formula  symmetry  theory  calculated Eg (direct) [eV]
HfPtS2Se2  P3m1, no. 156  r2SCAN+rVV10  1.375
AlB4N3As2  Cm, no. 8  HSE06@PBE  2.058